Simulation summary

Compound & Space group & Method & Formation energy [eV per atom] & expt. \\
\hline
Pb$_{3}$ZrRu$_{2}$O$_{9}$ & Cmmm & SevenNet-0 (machine-learned potential) & -1.44 & - \\
MgSiO$_{3}$ & Cm & MACE-MPA-0 (machine-learned potential) & -2.63 & MgSiO3 (enstatite, Pbca): formation enthalpy = -1545.6 kJ/mol (298.15 K) \\